Computed values

## MoO$_2$F$_2$(ads) on Mo(111)
rev-vdW-DF2 results
shortest molybdenum-molybdenum bond from adsorbate to surface: 2.58 Å
shortest F–Mo bond length between adsorbate and surface: 2.09 Å
shortest O–Mo bond length between adsorbate and surface: 2.06 Å
longest Mo-F bond length in the adsorbate: 2.09 Å
d_Mo–O of the adsorbed species: 1.99 Å